Calculated properties

Compound, Space group, Method, Fermi-level density of states [per eV per atom]
Nb₂TiTe₄Se₂, "R3m, no. 160", r2SCAN+rVV10, 0.44
Ba₂PbPuS₅ (barium lead plutonium sulfide), "Cmc2₁, no. 36", r2SCAN+rVV10, 0.19
Fr₂Hg₂F₇ (francium mercury fluoride), "C2/m, no. 12", DFT-r2SCAN, 0.29
Ir2ZrIn, I4/mmm, DFT-r2SCAN, 0.23
SrIr, P63/mmc, DFT-r2SCAN, 0.26
Sr₂Mg₆IrPt intermetallic, "Fm-3m, no. 225", DFT-r2SCAN, 0.36
Ca₈NiZn₂ intermetallic, "C2/m, no. 12", DFT-r2SCAN, 0.74
Y₂Pd₄Au₃ intermetallic, "C2/m, no. 12", DFT-r2SCAN, 0.34
CaLaB₁₂ (calcium lanthanum boride), "Fm-3m, no. 225", DFT-r2SCAN, 0.073
CaAg₅In intermetallic, "I-4m2, no. 119", DFT-r2SCAN, 0.41
La₄ZnSe₃ (lanthanum zinc selenide), "I4/mmm, no. 139", r2SCAN+rVV10, 0.46
Ti₂GaAl₂ intermetallic, "P4/m, no. 83", DFT-r2SCAN, 0.55
Mg₄In₃Sn₂ intermetallic, "P-1, no. 2", DFT-r2SCAN, 0.38
LaPdHg intermetallic, "P-62m, no. 189", DFT-r2SCAN, 0.70
Zr3RuIr2, Cmmm, DFT-r2SCAN, 0.67
HfPt₅P (hafnium platinum phosphide), "P4/mmm, no. 123", DFT-r2SCAN, 0.35
Ta₅S₈ (tantalum sulfide), "P312, no. 149", r2SCAN+rVV10, 0.25
PrScGe (praseodymium scandium germanide), "I4/mmm, no. 139", DFT-r2SCAN, 0.49
Ti₁₁Ir₄Ga₉ intermetallic, "Cmmm, no. 65", DFT-r2SCAN, 0.37
K₃Cu₂CrCl₉ (potassium copper chromium chloride), "C2/m, no. 12", r2SCAN+U, 0.055
LaCuAuIn intermetallic, "F-43m, no. 216", DFT-r2SCAN, 0.37
Y10Bi3Sb3, P-62m, r2SCAN+rVV10, 0.59
V₄W₂Al₃C₃ (vanadium tungsten aluminum carbide), "C2/c, no. 15", DFT-r2SCAN, 0.43
La₄Ru₂Pd intermetallic, "Fdd2, no. 43", DFT-r2SCAN, 0.61